First-principles data

At the PBEsol level, Pd12Ag3Sn in P4/mmm shows a N(E) within ~0.4 eV of EF of 0.919 states/eV per atom.

At the r2SCAN level, AgSnZnMnSe4 in C2 (parallel spins) shows a N(E) within ~0.4 eV of EF of 0.179 states/eV per atom, a spin polarization around the Fermi energy of -38.83 % and a maximum local spin moment of 4.199 μ_B.

At the SCAN level, Zr8In4Cd3Ga in I4/mmm shows a N(E) within ~0.4 eV of EF of 0.683 states/eV per atom.

At the r2SCAN level, CoNiPt2 in Pmmm (Pmmm-type order, 50% pairs of dissimilar atoms) shows a N(E) within ~0.4 eV of EF of 0.947 states/eV per atom, a spin polarization around the Fermi energy of -59.11 % and a maximum local spin moment of 2.160 μ_B.

At the r2SCAN level, SrCa3MgIn3 in R-3m (R-3m-type order, 50% pairs of dissimilar atoms) shows a N(E) within ~0.4 eV of EF of 0.487 states/eV per atom and a total energy with respect to the R3m configuration with 50% unlike-atom pairs of 8.116 meV atom⁻¹.

At the r2SCAN level, BaSrIrO4 in I4mm (remark: doubtful: the cells may be in different spin or electronic states, so their differences needn't come from the stated change) shows a N(E) within ~0.4 eV of EF of 0.348 states/eV per atom.

At the r2SCAN level, CoAuCuBi3 in P-3m1 (-0.8% biaxial strain in the (11-20) plane) shows a N(E) within ~0.4 eV of EF of 0.598 states/eV per atom, a total energy per atom referenced to zero strain of 1.137 meV atom⁻¹ and a half-trace of the in-plane stress tensor (compression negative) of -0.967 GPa.

At the PBEsol level, CoPtNi6Si8 in Pm (biaxial ε∥ = -2%, (001) plane) shows a N(E) within ~0.4 eV of EF of 0.268 states/eV per atom, a total energy per atom referenced to zero strain of 7.902 meV atom⁻¹ and a half-trace of the in-plane stress tensor (compression negative) of -4.868 GPa.

According to LDA, Pt4NiAg in P4/mmm (ferromagnetic order) has a N(E) within ~0.4 eV of EF of 1.293 states/eV per atom, a spin polarization around the Fermi energy of -12.45 % and a maximum local spin moment of 0.605 μ_B.

According to optB88-vdW, IrAlO4 in I41md (+1% axial strain in the [110] direction) has a N(E) within ~0.4 eV of EF of 0.327 states/eV per atom.

At the LDA level, Hf2NbTe6 in P-31m (P-31m-type order, 33% pairs of dissimilar atoms) shows a N(E) within ~0.4 eV of EF of 0.470 states/eV per atom.

According to PBEsol, Cr4AgCdSe8 in F-43m has a N(E) within ~0.4 eV of EF of 0.325 states/eV per atom, a spin polarization around the Fermi energy of 73.96 %, an isotropic shear modulus μ (Hill approximation) of 17.27 GPa, a Young's modulus (Voigt–Reuss–Hill average) of 48.21 GPa, an elastic tensor component C11 of 96.74 GPa and an elastic tensor component C12 of 67.19 GPa.